First-principles data

orthorhombic VZrHf₂N₄ (space group Pmmm), under 6 GPa | PBEsol (remark: doubtful: the run may have ended in a false, metastable or unconverged electronic or spin state) | net magnetic moment μ 0.00 μB/atom
monoclinic FeCaPbN₂ (space group C2/m) | HSE06 | highest spin magnetic moment among all atomic sites 2.668 μ_B
tetragonal WGe₂ (tungsten digermanide) (space group I4/mmm), biaxially strained by -1.2% in the (110) plane | PBEsol | N(E) within ~0.2 eV of E_F 0.255 states/eV per atom | mean magnitude of the group velocity on the Fermi surface 4.607 10⁵ m/s | total energy per atom referenced to zero strain 6.743 meV/atom | average in-plane stress (σ_xx + σ_yy)/2 (tensile > 0) -6.199 GPa
tetragonal Be₄CsAs₃ (space group P4/mmm) | r2SCAN | Debye temperature from elastic constants 362.5 K
tetragonal TiSnSr₂O₆ (space group P4/mmm) | PBEsol (remark: doubtful) | effective mass of electrons 0.64 m₀
orthorhombic LiPtLa₂Mg₄ (space group Amm2) | PET-OMAD-S (machine-learned potential) (remark: without LO-TO splitting) | highest Γ-point phonon frequency 338 cm^-1
monoclinic Ga₂S₃ (gallium sesquisulfide) (space group Cm), +1.6% [001] uniaxial strain | r2SCAN | total energy per atom referenced to zero strain 0.593 meV/atom | tension-positive uniaxial stress 0.602 GPa
WTiO4 (space group I41md), +1.6% biaxial strain in the (001) plane | r2SCAN | perpendicular strain ε_⊥ along the (001) normal -1.667 %